{"compound": "Fe3Al8", "space_group": "No. 15", "method": "r2SCAN", "remark": "metallic, and in good metals electrons carry most of the heat", "Pugh's ratio B/G": 1.22, "longitudinal speed of sound [km s⁻¹]": 7.47, "speed of sound (transverse waves) [km s⁻¹]": 4.68, "mean acoustic wave velocity [km s⁻¹]": 5.15, "θD [K]": 643, "minimum lattice thermal conductivity κ_min [W/m-K]": 1.6}
{"compound": "KNaSe", "space_group": "No. 62", "method": "GW (G0W0@r2SCAN)", "calculated smallest valence-to-conduction band separation at the same k-point [eV]": 4.15, "quasiparticle residue at the top of the valence band": 0.78, "QP weight at the CBM": 0.83, "calculated SOC-corrected band gap [eV]": 4.06, "calculated Eg^dir (with SOC) [eV]": 4.06}
{"compound": "BaSn2O3", "space_group": "No. 5", "method": "r2SCAN", "ΔE(VB1–VB2) [eV]": 0.44}
{"compound": "MgRh3In2", "space_group": "No. 164", "method": "r2SCAN", "single-crystal elastic constant C11 [GPa]": 274, "single-crystal elastic constant C12 [GPa]": 108, "single-crystal elastic constant C13 [GPa]": 96.9, "single-crystal elastic constant C33 [GPa]": 292, "single-crystal elastic constant C44 [GPa]": 70.5, "single-crystal elastic constant C14 [GPa]": -14.7}
{"compound": "C14H24AuKN2O6S2", "space_group": "No. 2", "method": "r2SCAN+rVV10", "calculated energy gap [eV]": 3.8}
{"compound": "C8H5NO8U", "space_group": "No. 15", "method": "r2SCAN+rVV10", "density of states effective mass for electrons [m0]": 44, "CB effective density of states at 300 K [cm^-3]": 7.4e+21, "energy offset of the second conduction band from the first [eV]": 0.00, "mh* [m0]": 3.1, "density-of-states mass md* for holes [m0]": 4.4, "effective density of states in the valence band at 300 K [cm^-3]": 2.3e+20}
{"compound": "C11H11Br2N2Sb", "space_group": "P21/m", "method": "r2SCAN + spin-orbit coupling", "r2SCAN Eg w/ SOC [eV]": 2.10}
{"compound": "MgNi6As3P", "space_group": "No. 187", "method": "r2SCAN", "occupation n_3p per P atom": 4.0, "occupied P 3p band centre relative to EF [eV]": -5.80}